## ordered Sc₀.₆Al₀.₂In₀.₂N (Imm2)
LDA results
me*: 0.32 m₀